First-principles data

one additional N atom incorporated in an amorphous Ti37Al27C36 matrix, mean over cells, no tunneling by r²SCAN + harmonic transition-state theory (remark: not checked against measurements; the glass itself settled at a site, which makes this unsure; a cell of the glass isn't fully settled; the settled glass's own saddles weren't calculated, which makes the barrier unsure; a most stable site has a host atom moved to another place, and a lower one may have been missed; for H in metallic glasses such barriers are mostly above the measured ones; a learned potential made the glass; may be off by several orders of magnitude) -> log10 of the diffusivity in m²/s (25 °C) -37.2, log10 of the diffusivity in m²/s (100 °C) -31.0, log10 of the diffusivity in m²/s (400 °C) -20.1
Ni2Si (Pnma), Br migration by the interstitial mechanism, at rest Br takes a site of Si and pushes that atom out, in the fastest direction, along [001] by r²SCAN+rVV10 + harmonic transition-state theory on rescaled r²SCAN geometries and vibrations (remark: not checked against measurements; the whole cell distorts with the interstitial, so it may depend much on the cell's size; the small cell strains the interstitial, raising its energy; the small cell strains the saddle, raising its energy; the whole cell distorts at a saddle, so it may depend much on the cell's size; one saddle of the network is mostly a move of host atoms, with an assumed prefactor; an unconverged hop may be higher; a lower path may have been missed; most of the impurity would be trapped at vacancies, so a measured diffusivity would be lower) -> log10 of the diffusivity in m²/s (100 °C) -19.4, log10 of the diffusivity in m²/s (400 °C) -13.9, log10 of the diffusivity in m²/s (800 °C) -11.4, activation energy of diffusion (Arrhenius slope at 400 °C) 0.91 eV, log10 of the diffusion prefactor D0 in m²/s (400 °C) -7.1
Ta4N3 (I4/mmm, tetragonal), interstitial carbon diffusion, on the way C takes a site of N and pushes that atom out, in the slowest direction, along [001] by PBEsol + harmonic transition-state theory on rescaled r²SCAN geometries and vibrations (remark: not checked against measurements; a lower path may have been missed) -> log10 of the diffusivity in m²/s (100 °C) -68.8, log10 of the diffusivity in m²/s (400 °C) -40.2, log10 of the diffusivity in m²/s (800 °C) -26.9, activation energy of diffusion (Arrhenius slope at 400 °C) 4.75 eV, log10 of the diffusion prefactor D0 in m²/s (400 °C) -4.6
Ti2CN (I41/amd, tetragonal), interstitial boron diffusion, in the fastest direction, within the (001) plane by r²SCAN + harmonic transition-state theory (remark: not checked against measurements; most of the impurity would be trapped at vacancies, so a measured diffusivity would be lower) -> log10 of the diffusivity in m²/s (100 °C) -21.9, log10 of the diffusivity in m²/s (400 °C) -15.2, log10 of the diffusivity in m²/s (800 °C) -12.0, activation energy of diffusion (Arrhenius slope at 400 °C) 1.12 eV, log10 of the diffusion prefactor D0 in m²/s (400 °C) -6.8
Ta4N5 (I4/m, tetragonal), interstitial boron diffusion, in the fastest direction, along [001] by RPBE + harmonic transition-state theory on rescaled r²SCAN geometries and vibrations (remark: not checked against measurements; the barrier for three-dimensional diffusion is at rougher settings; one hop wasn't confirmed by a DFT saddle, so a barrier may be higher; a lower path may have been missed; most of the impurity would be trapped at vacancies, so a measured diffusivity would be lower) -> log10 of the diffusivity in m²/s (100 °C) -34.4, log10 of the diffusivity in m²/s (400 °C) -21.7, log10 of the diffusivity in m²/s (800 °C) -15.9, activation energy of diffusion (Arrhenius slope at 400 °C) 2.09 eV, log10 of the diffusion prefactor D0 in m²/s (400 °C) -6.1
titanium trialuminide (TiAl3) (I4/mmm, tetragonal), interstitial iodine diffusion, at rest I takes a site of Al and pushes that atom out, in the fastest direction, nearly isotropic by PBEsol + harmonic transition-state theory on rescaled r²SCAN geometries and vibrations (remark: not checked against measurements; the lowest interstitial has a host atom off its site, which may take a high barrier to reach; a lower, broken-up form of the interstitial isn't counted; the small cell strains the saddle, raising its energy; one saddle of the network is mostly a move of host atoms, with an assumed prefactor; a lower path may have been missed; most of the impurity would be trapped at vacancies, so a measured diffusivity would be lower; reaching this path from the most stable site may cost more) -> log10 of the diffusivity in m²/s (100 °C) -36.9, log10 of the diffusivity in m²/s (400 °C) -23.5, log10 of the diffusivity in m²/s (800 °C) -17.2, activation energy of diffusion (Arrhenius slope at 400 °C) 2.23 eV, log10 of the diffusion prefactor D0 in m²/s (400 °C) -6.7
tungsten mononitride (WN) (Pm-3m, cubic), interstitial boron diffusion by RPBE + harmonic transition-state theory on rescaled r²SCAN geometries and vibrations (remark: not checked against measurements; a lower path may have been missed) -> log10 of the diffusivity in m²/s (100 °C) -74.2, log10 of the diffusivity in m²/s (400 °C) -43.3, log10 of the diffusivity in m²/s (800 °C) -28.9, activation energy of diffusion (Arrhenius slope at 400 °C) 5.15 eV, log10 of the diffusion prefactor D0 in m²/s (400 °C) -4.8
tantalum hemicarbide (Ta2C) (P-3m1, trigonal), interstitial fluorine diffusion, in the slowest direction, along [001] by r²SCAN + harmonic transition-state theory (remark: not checked against measurements; one saddle of the network is mostly a move of host atoms, with an assumed prefactor) -> log10 of the diffusivity in m²/s (100 °C) -76.2, log10 of the diffusivity in m²/s (400 °C) -44.5, log10 of the diffusivity in m²/s (800 °C) -29.8, activation energy of diffusion (Arrhenius slope at 400 °C) 5.26 eV, log10 of the diffusion prefactor D0 in m²/s (400 °C) -5.1
palladium silicide (Pd2Si) (P-62m, hexagonal), interstitial helium diffusion, in the fastest direction, within the (001) plane by RPBE + harmonic transition-state theory on rescaled r²SCAN geometries and vibrations (remark: not checked against measurements) -> log10 of the diffusivity in m²/s (100 °C) -29.7, log10 of the diffusivity in m²/s (400 °C) -19.2, log10 of the diffusivity in m²/s (800 °C) -14.4, activation energy of diffusion (Arrhenius slope at 400 °C) 1.73 eV, log10 of the diffusion prefactor D0 in m²/s (400 °C) -6.3
Mo3Si (Pm-3n), P migration by the interstitial mechanism by RPBE + harmonic transition-state theory on rescaled r²SCAN geometries and vibrations (remark: not checked against measurements; most of the impurity would be trapped at vacancies, so a measured diffusivity would be lower) -> log10 of the diffusivity in m²/s (100 °C) -8.6, log10 of the diffusivity in m²/s (400 °C) -8.1, log10 of the diffusivity in m²/s (800 °C) -7.8, activation energy of diffusion (Arrhenius slope at 400 °C) 0.09 eV, log10 of the diffusion prefactor D0 in m²/s (400 °C) -7.4
molybdenum disilicide (MoSi2) (I4/mmm, tetragonal), interstitial oxygen diffusion, in the fastest direction, within the (001) plane by PBEsol + harmonic transition-state theory on rescaled r²SCAN geometries and vibrations (remark: not checked against measurements) -> log10 of the diffusivity in m²/s (100 °C) -18.4, log10 of the diffusivity in m²/s (400 °C) -12.8, log10 of the diffusivity in m²/s (800 °C) -10.2, activation energy of diffusion (Arrhenius slope at 400 °C) 0.93 eV, log10 of the diffusion prefactor D0 in m²/s (400 °C) -5.8
an extra N atom in amorphous Ta50Si20N30, mean over cells, no tunneling by PBEsol + harmonic transition-state theory on rescaled r²SCAN geometries and vibrations (remark: not checked against measurements; the glass itself settled at a site, which makes this unsure; exchange with the host's own atoms wasn't searched, and may be easier; for H in metallic glasses such barriers are mostly above the measured ones; a learned potential made the glass; may be off by several orders of magnitude) -> log10 of the diffusivity in m²/s (25 °C) -43.3, log10 of the diffusivity in m²/s (100 °C) -35.9, log10 of the diffusivity in m²/s (400 °C) -22.8
one additional Cl atom incorporated in an amorphous TiN matrix, mean over cells, no tunneling by r²SCAN + harmonic transition-state theory (remark: not checked against measurements; the glass itself settled at a site, which makes this unsure; a most stable site has a host atom moved to another place, and a lower one may have been missed; one hop may have a higher saddle; an unconverged hop may be higher; mostly host atoms move at a saddle, so the prefactor is poor; a site's energy may be too low, if the glass itself settled; the chain of hops may not join up in DFT; for H in metallic glasses such barriers are mostly above the measured ones; a learned potential made the glass; may be off by several orders of magnitude) -> log10 of the diffusivity in m²/s (25 °C) -76.5, log10 of the diffusivity in m²/s (100 °C) -62.5, log10 of the diffusivity in m²/s (400 °C) -37.8